Simulation summary

crystal  space group  case  method  remark  result
PtAgBi2O6  R3  neutral H interstitial, 30-atom cell  HSE06  doubtful: the average over energy may be far from the value at the Fermi level itself, and can even change the other way  D(E) averaged from about 0.4 eV below to about 0.4 eV above EF 0.234 states/eV per atom
Hf₂S₂SeTe  Pm, monoclinic  free-standing 2D crystal, layer count 2  rev-vdW-DF2  doubtful  workfunction 5.27 eV
AuCu₃Sn₄ intermetallic  P3̄m1, trigonal  neutral vacancy on the Cu sublattice (V(Cu)) (site 3 of 4), pure-element reservoirs, 48-atom supercell  SevenNet-0 (machine-learned potential)  -  formation enthalpy 0.24 eV
C₂N₄Si  Pn3̄m, cubic  Ge-for-N substitution (Ge(N)), substitution level 1/16  DSH  -  net spin magnetisation per cell 1 μ_B; largest atomic spin magnetic moment 0.111 μ_B
CrHfS₂Te₂  P2/m, monoclinic  -  r²SCAN+rVV10  doubtful: it includes the strain energy of another functional's geometry  ΔHf -0.94 eV per atom
Ta2W  P-3m1  -  HSE06  -  D(E) averaged from about 0.2 eV below to about 0.2 eV above EF 0.755 states/eV per atom; ⟨vF⟩ 5.217 10⁵ m/s
PtCo₂Cu₃ intermetallic  Pm, monoclinic  -  PBEsol+DMFT  -  max. long-lived d moment (PM state) 1.214 μ_B; maximum equal-time d-shell moment 1.723 μ_B; quasiparticle mass renormalization 3.231
Pd₂NiAu intermetallic  R3̄m, rhombohedral  (101̄0) surface plane, 5.6 Å thick film  HSE06  doubtful: it includes the strain energy of another functional's geometry  γ_surf 1.46 J/m²
GeTe₂Y₃  P3̄m1, trigonal  neutral Te-on-Ge antisite defect (Te(Ge)), pure-element reservoirs, 24-atom supercell  LDA  doubtful: it includes the strain energy of another functional's geometry  formation enthalpy -0.96 eV
V₇Co intermetallic  I4/mmm, tetragonal  -  r2SCAN  -  cell parameter a 4.149 Å; lattice parameter c 11.80 Å; calculated density 6.795 g/cm3; ⟨dNN⟩ 2.531 Å; shortest interatomic contact 2.530 Å
O₅PW  C2/c, monoclinic  S-for-O substitution (S(O)) (site 1 of 3), substitution level 1/20  HSE06  doubtful: it includes the strain energy of another functional's geometry  energy of substitution 2.78 eV
Al₃As₅Ga₆Sb₃Te  P31m, trigonal  intermediate pair configuration  r2SCAN  -  energy of the pair relative to the two isolated defects 0.011 eV
Ge₄HfO₈Sn  P2/m, monoclinic  neutral vacancy on the Ge sublattice (V(Ge)) (site 2 of 2), pure-element reservoirs, 42-atom supercell  HSE06  -  formation enthalpy 1.40 eV
Ir3Zn7  C2/m  (100) surface, 6.7 Å film  MACE-MPA-0 (machine-learned potential)  -  γ_surf 1.53 J/m²
In2GaAl2N5  I-4m2  neutral N vacancy (next to 2 Al and 2 In), 50-atom cell  r2SCAN  -  mean outward displacement of first-shell atoms from the defect site 0.012 Å; maximum host-atom displacement Δr_max 0.229 Å
MgSc₃In intermetallic  Cmcm, orthorhombic  (001) surface plane, 9.3 Å thick film  PBEsol  -  D(E) averaged from about 0.2 eV below to about 0.2 eV above EF 1.342 states/eV per atom